Calculated properties

Formula, Space group, Theory, Result, lab value
Sr2Pd6In, C2/m, r2SCAN, mean Bader charge on strontium atoms 1.37 e; mean Bader charge on palladium atoms -0.52 e; mean Bader charge on indium atoms 0.40 e, -
RhPt3Sn4, P2/m, r2SCAN, stiffness matrix element C46 1.4 GPa, -
BaAgNpO5, C2/c, HSE06, calculated minimum direct band gap 2.43 eV; calculated band gap in the presence of spin-orbit coupling 2.09 eV; calculated lowest direct energy gap with spin–orbit effects 2.16 eV, -
Li4CaYb2As2P2, Immm, r2SCAN, centroid of the occupied As 4p PDOS (EF = 0) -2.53 eV; P 3p electron count per atom (filled states) 4.0; centroid of the occupied P 3p PDOS (EF = 0) -3.35 eV, -
CaPd2Al4, P4_2/mnm, r2SCAN, magnitude of the Pd quadrupole coupling constant 65.4 MHz; max. NQR freq. (Pd) 17.3 MHz; main component Vzz of the EFG tensor at Al 1.74 ×10²¹ V/m²; (Vxx − Vyy)/Vzz at the Al site 0.25; magnitude of the Al quadrupole coupling constant 6.17 MHz; max. NQR freq. (Al) 1.83 MHz, -
Ba2YV2F11, P32, r2SCAN+U, magnetization M 0.00 Bohr magnetons per atom, -
ScCoNiSi2, I-4m2, r2SCAN, logarithmic volume derivative of the magnetic moment 1.88; modulus of hydrostatic compression 152 GPa, -
La2AuSi, Amm2, r2SCAN, heat of formation -0.82 eV per atom, -
Ca2SnSe4, Pbam, r2SCAN+rVV10, cell volume per atom 25.9 Å3/atom, -
SrCa5P4, C2/m, r2SCAN+rVV10, heat of formation -1.26 eV per atom, -
alpha-HgI2, P4_2/nmc, r2SCAN+rVV10, Pugh's ductility index (B/G) 2.81; vl 1.89 km/s; transverse sound velocity 0.93 km/s; average acoustic velocity 1.04 km/s; Debye temperature 91 K; minimum lattice contribution to the thermal conductivity 0.18 W/m-K, "longitudinal speed of sound 1.896 km/s (tetragonal, 293 K, Hill average from single-crystal constants, ultrasonic pulse), transverse speed of sound 0.959 km/s (tetragonal, 293 K, Hill average of single-crystal elastic constants, ultrasonic pulse), Debye temperature 94 K (tetragonal, 293 K, from elastic constants, Hill average from single-crystal constants, ultrasonic pulse)"
ScCu2In, P63/mmc, r2SCAN, perceptual lightness L* 77; a* value -1; b* value 1; C* 1, -
Ba2LuTaO6, Fm-3m, r2SCAN, mean Bader charge on barium atoms 1.58 e; mean Bader charge on lutetium atoms 2.18 e; mean Bader charge on tantalum atoms 3.00 e; mean Bader charge on oxygen atoms -1.39 e, -
HgCoCl4, P-42c, r2SCAN+U+rVV10, calculated minimum direct band gap 2.70 eV; calculated band gap in the presence of spin-orbit coupling 2.47 eV, -
CaNi4As2, P4_2/mnm, r2SCAN, real part ε1 of the complex permittivity for 633 nm light -2.5; absorptive part ε2 of the complex permittivity for 633 nm light 15, -
V6PdAs, Pm-3, r2SCAN, K0 203 GPa, -